Simulation summary

1. rutile SnO2, Cr atom occupying a Sn lattice site, charge +1, spin 1/2, about D2h symmetry, nucleus: Sn with 6 O at 2.04 to 2.12 Å, 3.17 Å from the atom with the most spin, mean of 2 alike: r2SCAN on HSE06 geometries (remark: the ground state is unsure; the isotropic part lacks core polarization) isotropic ¹¹⁹Sn hyperfine coupling a -532 MHz, axial ¹¹⁹Sn hyperfine coupling b (A∥ = a + 2b) -11.4 MHz